[PET-OMat-S (machine-learned potential)] NaLa2TlSe4 (P2/m) (remark: without LO-TO splitting): highest Γ-point phonon frequency = 160 cm^-1
[GFN1-xTB (tight binding)] Ag-Pt compound Ag9Pt (Pmmm): Hill shear modulus = 22.16 GPa, E_Hill = 62.66 GPa, Poisson's ratio νH in the Hill approximation = 0.414, polycrystalline longitudinal elastic wave velocity vl = 3.816 km/s, polycrystalline transverse sound velocity = 1.464 km/s, elastic Debye temperature θD = 186.2 K
[B1WC] GaAlSe2 (P-6m2): calculated minimum direct band gap = 2.246 eV
[MACE-MPA-0 (machine-learned potential)] Au-In-Sn compound Au2InSn (R3m): elastic Debye temperature θD = 95.17 K
[LDA] C7H8N2O2 (P-1) (remark: doubtful): electron effective mass = 6.92 m0
[PBEsol] Ru-Co-Ni-Ti compound RuCo4NiTi2 (R-3m): density of states N(E) averaged over approximately EF ± 0.2 eV = 1.013 states/eV per atom, spin polarization around the Fermi energy = -30.29 %, maximum spin magnetic moment on a single atom = 1.380 μB
[HSE06+D3(BJ)] VH4 (Cccm): calculated bandgap energy = 0.0 eV
[PBEsol] K3Na2Br5 (I4/mmm): orientationally averaged effective hole mass (harmonic average) = 1.301 m0
[HSE06] ScInS2 (scandium indium sulfide) (R3m), at a pressure of 2 GPa: unit-cell parameter a = 3.683 angstrom, c-axis length = 22.39 angstrom, volumetric mass density = 4.241 g/cm³, average nearest-neighbor distance ⟨dNN⟩ = 2.701 angstrom, smallest first-neighbour distance of indium = 3.093 angstrom, longest In–neighbour distance in the first coordination sphere = 3.151 angstrom
[HSE06] GaCaAsO (P63mc), strained +0.75% in shear between [0001] and [1-100]: average nearest-neighbor distance ⟨dNN⟩ = 2.127 angstrom, smallest first-neighbour distance of gallium = 1.867 angstrom, longest Ga–neighbour distance in the first coordination sphere = 1.867 angstrom
[TM] YSiNO2 (Imma): orientationally averaged effective hole mass (harmonic average) = 0.610 m0
[PET-OMat-S (machine-learned potential)] K2PdCd2Cl8 (potassium palladium cadmium chloride) (C2/m): frequency of the lowest Γ-point optical mode (negative values denote imaginary frequencies) = -55.30 cm^-1